YCu2Si2 (I4/mmm) by DFT-r2SCAN => optical dielectric constant (real part, 633 nm) 0.53, dielectric loss factor ε″ at 633 nm wavelength 18
barium molybdenum selenide Ba2Mo15Se19 (R-3c) by DFT-r2SCAN => N(EF) 0.52 per eV per atom